PET-OMat-S (machine-learned potential) gives substitutional Al on the Sn site (3-fold site) in ordered Sn₀.₅Ge₀.₅S₀.₂₅Te₀.₇₅ (space group R3m) (1-in-8 replacement) a substitution energy E_sub of -0.2 eV.
DFT (LDA) predicts that substitutional Ge on the Zn site (site 1 of 2) in O8 Ta2 Zn3 (space group C2/c) (1-in-6 replacement) (remark: doubtful: it includes the strain energy of another functional's geometry) has a substitution energy E_sub of 1.9 eV.